Q: What does DFT-PBEsol give for Ge₂Si₃ (R3m, rhombohedral) (+1.2% equibiaxial strain in (0001))?
A: The calculated bandgap is 0.34 eV.

Q: What does DFT (LDA) give for PtS₂Se₂Ti (P3m1, trigonal) (keeping the ZrPtS₂Se₂ lattice) (remark: doubtful)?
A: The density of states N(E) averaged over approximately EF ± 0.2 eV is 0.356 states/eV per atom.